DFT results

With DFT-LDA, we obtain for Cl4InOW in C2/m, no. 12 a formation enthalpy of -1.58 eV per atom.
Calculations on Ba3Ni in Cmmm with MACE-MPA-0 (machine-learned potential) yield a formation enthalpy of 0.06 eV per atom.
With PET-OMat-S (machine-learned potential), we obtain for Pb3SnZn2Te6 in P3m1 an atomic volume of 32.4 Å3/atom.
Calculations on C2TaZr2 in P6_3/mmc, no. 194 with PET-OMat-S (machine-learned potential) yield a stiffness matrix element C11 of 332.4 GPa, a stiffness matrix element C12 of 77.48 GPa, a stiffness matrix element C13 of 74.89 GPa, a stiffness matrix element C33 of 306.3 GPa and a stiffness matrix element C44 of -85.67 GPa.
Calculations on Ag2Bi2O4Se2Zr in I4/mmm, no. 139 ((001) in-plane biaxial strain of -0.75%) with GGA-PBEsol yield a hole conductivity effective mass (directional harmonic mean) of 0.513 m_0, a median ħω of optical transitions of 3.902 eV, a strain energy of 1.711 meV atom⁻¹ and a mean in-plane normal stress in the tension-positive convention of -2.069 GPa.
With r2SCAN meta-GGA, we obtain for Cd8S3SeTe4 in C2, no. 5 a formation enthalpy of -0.66 eV per atom.
Calculations on Rb2K2AgAuP2 in Pm with revM11 yield a calculated lowest direct band-gap energy E_dir of 5.928 eV.
With MACE-MPA-0+D3(BJ) (machine-learned potential), we obtain for C9H8BrNO in P-1, no. 2 (pressurized to 8 GPa) (remark: without LO-TO splitting) an ω_max(Γ) of 3238 cm^-1.